{"compound": "CoNi2OsIr4Pt2", "space_group": "P4/mmm", "method": "r²SCAN", "density [g/cm³]": 18.81, "energy above competing phases [meV/atom]": 34, "cohesive energy [eV/atom]": 6.24, "states at Fermi level [per eV per atom]": 0.86}
{"compound": "VNi3", "space_group": "P63/mmc", "method": "r²SCAN", "formation energy [eV/atom]": -0.20}
{"compound": "ScOCl", "space_group": "Pnma", "method": "a learned potential, on a structure that the potential relaxed and DFT didn't", "volume by a learned potential, on a structure that it relaxed and DFT didn't [Å³ per atom]": 19.23, "formation energy by a learned potential, on a structure that it relaxed and DFT didn't [eV per atom]": -3.263, "energy above rivals by a learned potential, on a structure that it relaxed and DFT didn't [meV per atom]": 80, "experiment": "ScOCl (Pmmn): formation enthalpy = -957.3 kJ/mol (298 K)"}
{"compound": "Co5Si", "space_group": "P63/mmc", "method": "r²SCAN", "largest atomic moment [μB]": 1.90, "magnetisation [T]": 1.38, "size of the spin polarisation at Fermi level [%]": 59, "lead of parallel spins over the best other order [meV per magnetic atom]": 30}
{"compound": "CaLa3N", "space_group": "Pm-3m", "method": "r2SCAN+rVV10", "shear modulus [GPa]": 21, "Young's modulus [GPa]": 56}
{"compound": "Ni25Si9(01-12) surface", "space_group": "P-3", "system": "no spin", "method": "r²SCAN", "surface energy [J/m2]": 2.30}
{"compound": "SrPd7ClF15", "space_group": "R3", "method": "r2SCAN0", "net magnetic moment [μB/atom]": 0.08}
{"compound": "BaLa7As6TeS", "space_group": "Pmmm", "method": "r2SCAN+rVV10", "density [g/cm³]": 5.88, "energy above competing phases [meV/atom]": 55, "cohesive energy [eV/atom]": 5.40, "states at Fermi level [per eV per atom]": 0.18}
{"compound": "BaLa23V7BO48", "space_group": "Pm", "method": "HSE", "remark": "the magnetic order is undecided", "net magnetic moment [μB/atom]": 0.16}
{"compound": "BaSr7Zn8O16", "space_group": "Pm", "method": "HSEsol", "volume [Å³/atom]": 13.6}
{"compound": "PdAlGeIrTe2", "space_group": "P21/c", "method": "r2SCAN+rVV10", "theoretical band gap [eV]": 0.54}
{"compound": "CsBe2ScAl6V2O18", "space_group": "R-3m", "method": "HSE", "theoretical band gap [eV]": 4.90}
{"compound": "Cs2MgSiTe4", "space_group": "P2/c", "method": "r2SCAN+rVV10", "net magnetic moment [μB/atom]": 0.00}
{"compound": "BiScO4", "space_group": "P4/nbm", "method": "HSE06+D3", "net magnetic moment [μB/atom]": 0.00}
{"compound": "Li7Ba6Cu3MgGe4Si2S24", "space_group": "P1", "method": "r²SCAN", "density [g/cm³]": 3.38, "energy above competing phases [meV/atom]": 29, "cohesive energy [eV/atom]": 4.17}
{"compound": "ZrTa2O7", "space_group": "Pnna", "method": "derived from the study of a defect (r2SCAN, against HSE06's band edges), and from the study of self-trapping (r2SCAN, with the carrier's self-interaction removed)", "cost of replacing a hole by a proton [eV]": -1.92}
{"compound": "PbAl4O8", "space_group": "C2/m", "method": "r²SCAN", "bulk modulus [GPa]": 164}
{"compound": "BeZrI6", "space_group": "Cm", "method": "r²SCAN", "bulk modulus [GPa]": 8}
{"compound": "NaBiTeSe(10-17) surface", "space_group": "R3m", "method": "r2SCAN+rVV10", "surface energy [J/m2]": 0.46}
{"compound": "Cs6ScSb3", "space_group": "P21/m", "method": "r2SCAN+rVV10", "shear modulus [GPa]": 7, "Young's modulus [GPa]": 18}
{"compound": "KH2S3", "space_group": "P1", "method": "r2SCAN+rVV10", "formation energy [eV/atom]": -0.49}
{"compound": "Fe2TaSi", "space_group": "Fm-3m", "method": "r²SCAN", "bulk modulus [GPa]": 222}
{"compound": "ZnNiP2S6(001) surface", "space_group": "P21/c", "method": "r2SCAN+rVV10", "ionization energy [eV]": 6.45}
{"compound": "MoOsB2(112) surface", "space_group": "Imm2", "method": "GGA-PBEsol", "surface energy [J/m2]": 3.20}
{"compound": "Ca10Ti9H4O26", "space_group": "Pm", "method": "r²SCAN", "formation energy [eV/atom]": -3.07}
{"compound": "MgZnBe2Te4", "space_group": "I-4", "method": "HSE", "theoretical least direct gap [eV]": 2.86}
{"compound": "As4P7", "space_group": "C2/c", "method": "HSE", "theoretical least direct gap [eV]": 1.54, "theoretical band gap with spin-orbit coupling [eV]": 1.39}
{"compound": "Mg3ZnSc8Se16", "space_group": "P-4m2", "method": "r²SCAN", "binding energy of a hydrogen-like donor [meV]": 30.2, "orbital radius of a hydrogen-like donor [Å]": 15.8, "static permittivity that screens a point charge": 15.0}
{"compound": "NaCaReO5", "space_group": "P4/nmm", "method": "r²SCAN", "density [g/cm³]": 4.29, "energy above competing phases [meV/atom]": 1, "cohesive energy [eV/atom]": 5.43}
{"compound": "TcTe7S4O28", "space_group": "P1", "method": "r2SCAN+rVV10", "remark": "the magnetic order is undecided", "largest atomic moment [μB]": 1.59, "magnetisation [T]": 0.06, "lead of parallel spins over the best other order [meV per magnetic atom]": 0.0}
{"compound": "LiIn5Se8", "space_group": "R-3m", "method": "r²SCAN", "density [g/cm³]": 5.56, "energy above competing phases [meV/atom]": 28, "cohesive energy [eV/atom]": 3.18}
{"compound": "Sr2CrWO6", "space_group": "C2/m", "method": "HSE", "density [g/cm³]": 7.01, "energy above competing phases [meV/atom]": 41}